DFT results

crystal; symmetry; functional; average volume per atom [Å³ per atom]
Rb₂KAlP₂; Ibam, orthorhombic; r2SCAN+rVV10; 29.7
CsMo₃O₈; P3̄m1, trigonal; r2SCAN+U; 19.8